Simulation summary

We ran r²SCAN with HSE06 band edges on Ir at the Hf position (Ir_Hf) in o-HfO2 (space group Pca2_1, no. 29) (remark: further charges may be stable) and found that its transition level above valence band (+3/+2) is 0.61 eV, its transition level below conduction band (+3/+2) is 5.48 eV, its transition level above valence band (+2/+1) is 0.93 eV, its transition level below conduction band (+2/+1) is 5.16 eV, its transition level above valence band (+1/0) is 1.77 eV and its transition level below conduction band (+1/0) is 4.31 eV.
We ran r²SCAN with HSE06 band edges on an O interstitial (O_i) in Sr2Al2O5 (space group Ima2, no. 46) (remark: further charges may be stable) and found that its transition level above valence band (-1/-2) is 1.58 eV and its transition level below conduction band (-1/-2) is 2.99 eV.
We ran r²SCAN+U on the (001) surface of Dy2Co(SO4)2(TeO3)2 (space group P-1) (ending in Dy over O) and found that its outer atoms move out from slab middle (Dy) is -0.50 Å.
We ran r²SCAN with HSE06 band edges on Fe at the Ca position (Fe_Ca) in cubic antiperovskite Ca3GeO (in the growth environment that most promotes this defect) and found that its formation energy with Fermi level at valence band top (charge 0) is 2.56 eV, its formation energy with Fermi level at valence band top (charge -1) is 2.67 eV and its formation energy with Fermi level at valence band top (charge -2) is 3.46 eV.
We ran DFT-r2SCAN on the (1 1 0) surface plane of Al4SnO7 (space group Pmn2_1, no. 31) (terminated by Al over O) and found that its outer atoms move out from slab middle (Al) is -1.24 Å.
When the (1 1 0) surface plane of B2 FeRh (space group Pm-3m, no. 221) (terminated by FeRh over FeRh) is calculated with DFT-r2SCAN, the moment within spheres of topmost atoms (Fe) is 3.47 μB and the moment within spheres of topmost atoms (Rh) is 0.99 μB.
We ran r²SCAN+rVV10 with HSE06 band edges on H at an interstitial site (H_i) in ordered InAs0.75P0.25 (space group Pmm2, no. 25) (in the growth environment that most promotes this defect) and found that its formation energy with Fermi level in mid gap is 1.39 eV.
We ran DFT-HSE06 on Cl at the O position (Cl_O) in titanite-type CaAlSiO4F (8f site, fractional coordinates 0.2, 0.43, 0.91) and found that its transition level above valence band (+1/-1) is 5.66 eV and its transition level below conduction band (+1/-1) is 1.60 eV.